Compound; Space group; Case; Theory; Remark; Result
trigonal Sr4Nb2O9; P-3m1, No. 164; on the lattice of Ba4Nb2O9; DFT (PBE); -; calculated band-gap energy 2.86 eV
Ge5Sn3; P3m1; -3% biaxial strain in the (11-20) plane; DFT (PBE); -; strain along the (11-20) plane normal 2.008 %
hexagonal TaReSe4; P-6m2, No. 187; -; DFT (PBE); doubtful: it includes the strain energy of another functional's geometry; enthalpy of formation -0.45 eV/atom
tetragonal RuCoTiSi6; I4mm, No. 107; -; PET-OMat-S (machine-learned potential); -; bulk modulus K 144 GPa
monoclinic CsKCr4As4; C2/m, No. 12; at 1 GPa; DFT (PBE); -; electronic density of states near the Fermi level (within about 0.2 eV) 0.336 states/eV per atom
trigonal Li2SnF6; P-31m, No. 162; +0.5% uniaxial strain along [11-20]; DFT (r2SCAN); -; static relative permittivity 6.6
trigonal Ga2AlN3; P3m1, No. 156; P3m1 order with 17% unlike pairs; PW91; doubtful: it includes the strain energy of another functional's geometry; enthalpy of formation -0.82 eV/atom
tetragonal BaCaZr2O6; I-42m, No. 121; -; rigid-ion Morse (force field); without LO-TO splitting; highest Γ-point phonon frequency 931 cm⁻¹